Simulation summary

crystal & case & theory & remark & transition-state destabilization relative to the clean surface, both energies referenced to the gas (positive = less stable) [eV] \\
\hline
reaction AlH3(N(CH3)3)* → AlH2(N(CH3)3)* + H* on Rh(111) precovered with 1.3 hfac per nm² & 1.57 nm² cell, hfac: hexafluoroacetylacetonate & optB88-vdW//rev-vdW-DF2 & the same calculation in rev-vdW-DF2 missed its lab check on clean surfaces' barriers; the clean surface's value is doubtful; the clean surface's cell may differ in width & -0.71 \\
CH$_3$OH(ads) → CH$_3$O(ads) + H(ads) on chd-precovered (1.9 nm⁻²) Ru(0001) & 1.59 nm² cell, chd: 1,3-cyclohexadiene & RPBE//rev-vdW-DF2 & the clean surface's cell may differ in width & 0.09 \\